{"formula": "PtPd2NiSi4", "sg": "Pm", "case": "+1.5% (001) biaxial strain", "xc": "SevenNet-l3i5 (machine-learned potential)", "strain energy per atom [meV/atom]": 2.991, "avg. in-plane stress (+ = tension) [GPa]": 2.185}
{"formula": "Ge4ScBi3Te10", "sg": "Pm", "case": "+0.75% (001) biaxial strain", "xc": "r2SCAN", "remark": "doubtful", "strain energy per atom [meV/atom]": 0.975}
{"formula": "Ga2AlPAs2", "sg": "P3m1", "case": "biaxially strained by +1.5% in the (11-20) plane, cell otherwise fixed", "xc": "GFN1-xTB (tight binding)", "strain energy per atom [meV/atom]": 4.411, "avg. in-plane stress (+ = tension) [GPa]": 2.020}
{"formula": "TlSbO2", "sg": "P4mm", "case": "-1.5% biaxial strain in the (001) plane", "xc": "PBEsol+D3(BJ)", "strain energy per atom [meV/atom]": 4.597, "avg. in-plane stress (+ = tension) [GPa]": -2.889}
{"formula": "TaNbO5", "sg": "Pmm2", "case": "-2% biaxial strain in the (100) plane", "xc": "SevenNet-0 (machine-learned potential)", "strain energy per atom [meV/atom]": 10.74, "avg. in-plane stress (+ = tension) [GPa]": -6.337}
{"formula": "Y3C2Br", "sg": "P-3m1", "case": "-1.5% (0001) biaxial strain", "xc": "LDA", "strain energy per atom [meV/atom]": 6.185, "avg. in-plane stress (+ = tension) [GPa]": -3.572}
{"formula": "CoSbO4", "sg": "I-4m2", "case": "+0.8% (100) biaxial strain", "xc": "SevenNet-l3i5 (machine-learned potential)", "strain energy per atom [meV/atom]": 0.941, "avg. in-plane stress (+ = tension) [GPa]": 1.510}
{"formula": "CoNiO2", "sg": "R-3m", "case": "+0.75% [0001] uniaxial strain", "xc": "rigid-ion Morse (force field)", "remark": "doubtful: it relaxed to a cell whose proportions differ from the given one's by over 8%", "strain energy per atom [meV/atom]": 0.455, "tension-positive uniaxial stress [GPa]": 2.087}
{"formula": "Ba2SrTi3O9", "sg": "P4/mmm", "case": "+1% [001] uniaxial strain", "xc": "rigid-ion Morse (force field)", "strain energy per atom [meV/atom]": 0.533, "tension-positive uniaxial stress [GPa]": 1.360}
{"formula": "CaMnBi2", "sg": "P4/nmm", "case": "+3.6% (100) biaxial strain", "xc": "PBEsol", "remark": "doubtful", "strain energy per atom [meV/atom]": 11.46}
{"formula": "O3-type NaCrS2", "sg": "R-3m", "case": "-3% biaxial strain in the (0001) plane, other dimensions held", "xc": "MACE-MPA-0 (machine-learned potential)", "strain energy per atom [meV/atom]": 19.82, "avg. in-plane stress (+ = tension) [GPa]": -6.022}
{"formula": "In2O2ClBr", "sg": "Pmm2", "case": "[100], [001] shear strain component = +0.75%", "xc": "LDA", "strain energy per atom [meV/atom]": 0.054, "shear stress τ [GPa]": 0.114}
{"formula": "W4GeSi7", "sg": "Pm", "case": "+5.4% shear strain between [100] and [010]", "xc": "PET-OMat-S (machine-learned potential)", "strain energy per atom [meV/atom]": 18.64, "shear stress τ [GPa]": 7.987}
{"formula": "PbZrO3 (lead zirconate)", "sg": "Amm2", "case": "-3% (100) biaxial strain", "xc": "RPBE", "strain energy per atom [meV/atom]": 19.60, "avg. in-plane stress (+ = tension) [GPa]": -7.098}
{"formula": "CaCu5-type LaCo5", "case": "-0.5% [1-100] uniaxial strain", "xc": "MACE-MPA-0 (machine-learned potential)", "strain energy per atom [meV/atom]": 0.040, "tension-positive uniaxial stress [GPa]": -0.185}
{"formula": "YSc2AlN4", "sg": "C2/m", "case": "+2% biaxial strain in the (100) plane, other dimensions held", "xc": "PBE", "strain energy per atom [meV/atom]": 12.36, "avg. in-plane stress (+ = tension) [GPa]": 8.264}